DFT results

rev-vdW-DF2 predicts that the sublimation 2 Ho(O2CtBu)3(s) → Ho2C30H54O12(g) (chain structure, space group P63/m, an ordered model of a disordered crystal) (remark: this method missed its lab check on differences between like compounds; probably too high, as the crystal has no thermal expansion or disorder; the volume may be wrong, to judge by measurements; a very soft mode may overstate the entropy and pressure) has a sublimation entropy ΔS_sub at 298 K and 1 bar of 347 J/(mol K).
rev-vdW-DF2 gives solid Ru(C5Me5)(CO)2Cl (P-1 molecular crystal, primitive cell of 2 formula units, disorder represented by an ordered model) (remark: this method missed its lab check on differences between like compounds; probably too high, as the crystal has no thermal expansion or disorder) a sublimation entropy ΔS_sub at 298 K and 1 bar of 221 J/(mol K).
rev-vdW-DF2 predicts that Fe3(CO)9Te2(s) (molecular solid, P-1, 2 f.u. per primitive cell) (remark: this method missed its lab check on differences between like compounds; probably too high, as the crystal has no thermal expansion or disorder) has a sublimation entropy ΔS_sub at 298 K and 1 bar of 246 J/(mol K).